First-principles data

NiBrI in R3m, +2% biaxial strain in the (0001) plane, other dimensions held | rev-vdW-DF2 | largest atomic spin magnetic moment: 1.247 μB | strain energy E$_s$: 5.868 meV per atom | mean in-plane normal stress in the tension-positive convention: 1.879 GPa
Au$_3$Sn$_3$Si in Cm | DFT-PBEsol | mean atomic volume: 22.1 A^3/atom